When the reaction SiH3CH3* → CH3* + SiH3* on Si-terminated TaSi2(10-12) precovered with 7.9 CH3 per nm² (simulation cell of 1.53 nm² in the surface plane) is calculated with rev-vdW-DF2 (remark: this method missed its lab check on clean surfaces' barriers; the surface itself rearranges; the layer rearranges into a higher form than its reference, and a lower one may exist; the layer has a lower arrangement that the search missed; the barrier may be too high, as the path starts above the reactants' lowest state; counts from the reactant's rearranged layer; the top may be too high, as its layer is in a higher form than the reactant's; further bonds break past the saddle), the reverse activation energy relative to the separately adsorbed products is 1.94 eV.
We ran r2SCAN+rVV10//rev-vdW-DF2 on AlH(CH$_{3}$)$_{2}$(ad) → Al(CH$_{3}$)$_{2}$(ad) + H(ad) on Al/Ni-terminated NiAl(110) precovered with 22.4 × 10¹⁴ Ni atoms/cm² (simulation cell of 0.94 nm² in the surface plane) (remark: the same calculation in rev-vdW-DF2 missed its lab check on clean surfaces' barriers; may include the slab's own magnetism; an adsorbed state may be short-lived) and found that its reverse activation energy relative to the separately adsorbed products is 0.32 eV.
We ran rev-vdW-DF2 on SiH$_{2}$Cl$_{2}$* → SiH$_{2}$Cl* + Cl*, Ni/Si-terminated NiSi(111), 1.9 Me-amd nm⁻² precoverage (1.54 nm² cell, Me-amd: N,N'-dimethylacetamidinate) (remark: this method missed its lab check on clean surfaces' barriers; the layer rearranges into a higher form than its reference, and a lower one may exist; the search may have missed a lower arrangement of the layer; getting through the layer probably has a higher barrier; an earlier saddle may be higher; the top lies below the separated reactants or products) and found that its reverse activation energy relative to the separately adsorbed products is 0.98 eV.
When the decomposition of SiH$_{2}$I$_{2}$* to SiHI$_{2}$* + H* over silicon-terminated tetragonal MoSi$_{2}$(112) with preadsorbed iodine (5.6 atoms/nm²) (simulation cell of 1.24 nm² in the surface plane) is calculated with RPBE//rev-vdW-DF2 (remark: the surface itself rearranges; the layer rearranges into a higher form than its reference, and a lower one may exist; the barrier may be far too high, as the path may not begin at the reactant's lowest pose; the search may have missed a lower arrangement of the layer), the reverse activation energy relative to the separately adsorbed products is 1.24 eV.
When the surface reaction SiH$_{4}$* → SiH$_{3}$* + H* on CoSi (100), Co/Si-terminated, carrying 1.9 EtCp per nm² beforehand (simulation cell of 1.56 nm² in the surface plane) is calculated with RPBE//rev-vdW-DF2 (remark: the saddle has no imaginary mode on a rigid slab; the saddle is mainly another motion than the bond's breaking), the reverse activation energy relative to the separately adsorbed products is 0.27 eV and the E$_{TS}$ relative to the gas-phase reactant is -0.42 eV.
When the dissociation of adsorbed CH$_{3}$CH$_{2}$I into adsorbed CH$_{2}$CH$_{2}$I and H on I-precovered Rh(111) (5.0 I atoms per nm²) (simulation cell of 1.01 nm² in the surface plane) is calculated with RPBE//rev-vdW-DF2 (remark: an adsorbed state may be short-lived), the reverse activation energy relative to the separately adsorbed products is 0.45 eV.
We ran r2SCAN+rVV10//rev-vdW-DF2 on the decomposition of SiH$_{3}$Cl* to SiH$_{2}$Cl* + H* over silicon-terminated tetragonal WSi$_{2}$(112) with preadsorbed tungsten (18.5 atoms/nm²) (simulation cell of 1.24 nm² in the surface plane) (remark: the same calculation in rev-vdW-DF2 missed its lab check on clean surfaces' barriers; an adsorbed state may be short-lived; the surface itself rearranges; the layer rearranges into a higher form than its reference, and a lower one may exist; the layer is metastable; only an estimate, as no saddle converged; a reactant or product has no intact minimum) and found that its reverse activation energy relative to the separately adsorbed products is 1.61 eV.
When CH$_{3}$(ads) → CH$_{2}$(ads) + H(ads) on Ir(211) (CH$_{3}$ precoverage 8.2 nm⁻²) (simulation cell of 1.09 nm² in the surface plane) is calculated with optB88-vdW//rev-vdW-DF2 (remark: the same calculation in rev-vdW-DF2 missed its lab check on clean surfaces' barriers; the layer rearranges into a higher form than its reference, and a lower one may exist; the barrier may be too high, as the path starts above the reactants' lowest state), the reverse activation energy relative to the separately adsorbed products is 0.60 eV.